Calculated properties

- rhombohedral Al2GaO6Sc in R3: PBEsol theoretical smallest direct gap 4.597 eV